DFT results

MgZn3S2Se2 (space group Pm)
functional: SevenNet-0 (machine-learned potential)
formation enthalpy: -0.88 eV per atom

Mg₁₅AgSi₈ (space group Cm)
functional: hybrid DFT (HSE06)
average DOS within approximately ±0.4 eV of the Fermi level: 0.191 states/eV per atom

corundum-type indium oxide (11-20), 5.5 Å film
functional: r2SCAN+rVV10
computed Eg^dir: 1.286 eV
experiment: bulk In2O3 (Ia-3): band gap = 2.7 eV

Au5CuBi4 (space group I4), (110) surface, 18.2 Å film
functional: DFT (r2SCAN)
surface energy: 0.41 J m⁻²